DFT-LDA run on Ba₂CaRuO₆ in Fm3̄m (remark: not the ground state) finished: electronic density of states near the Fermi level (within about 0.4 eV) = 0.576 states/eV per atom, spin polarization ratio near the Fermi energy = 12.09 %, maximum local spin moment = 0.460 μB